compound & space group & case & theory & remark & energy of formation [eV] \\
\hline
Te₁₁Se & P1 & neutral oxygen in an interstitial position, Te-rich case, periodic cell with 36 atoms & r2SCAN & doubtful: it includes the strain energy of another functional's geometry & -0.20 \\
In₂Ga₃Al₂As₇ & P1 & neutral arsenic vacancy (next to 3 Al and 1 In), 28-atom simulation cell, with respect to the elemental phases & PBEsol & - & 3.20 \\
ferroelectric orthorhombic hafnia & - & neutral oxygen vacancy (4-fold site), Hf-rich case, periodic cell with 24 atoms & r2SCAN & - & 0.90 \\
Si₅GeN₈ & Pm & neutral germanium interstitial, 28-atom simulation cell, with respect to the elemental phases & MACE-MPA-0 (machine-learned potential) & - & 4.05 \\
MgGa2GeN4 & I-4 & neutral Ge vacancy, 40-atom cell, from the pure elements & PBEsol & - & 9.08 \\
Cd₂Hg₂Se₃Te & Pm & neutral mercury vacancy (next to 3 Se and 1 Te), 32-atom simulation cell, with respect to the elemental phases & MACE-MPA-0+D3(BJ) (machine-learned potential) & - & 0.91 \\
Pt3TeS3Se2 & Cm & neutral S-on-Pt antisite (next to 3 S, 1 Se and 2 Te), 27-atom cell, from the pure elements & PET-MAD-S 1.6 (machine-learned potential) & doubtful: it includes the strain energy of another functional's geometry & 2.62 \\
ThCu2H2 & P6/mmm & neutral Th vacancy, 30-atom cell, from the pure elements & r²SCAN+SOC & doubtful: it includes the strain energy of another functional's geometry & 4.51 \\
A15 trivanadium silicide & Pm3̄n & neutral silicon-on-vanadium antisite defect, Si-rich case, periodic cell with 32 atoms & PBEsol & - & -0.91 \\
manganese(II) oxide & R3̄m & neutral lithium in an interstitial position, O-rich case, periodic cell with 28 atoms & PBE & - & 1.71 \\
antimony sulfide & R3̄m & neutral sulfur vacancy (3-fold site), in-plane strain: -0.5% biaxial, plane: (0001), cell size: 35 atoms, μ_Sb at the Sb-rich limit & r²SCAN+D4 & doubtful: it includes the strain energy of another functional's geometry & 0.92 \\
InGaAl₂O₆ & Cm & neutral oxygen vacancy (next to 2 Al and 1 Ga), 30-atom simulation cell, with respect to the elemental phases & PBE & - & 4.62 \\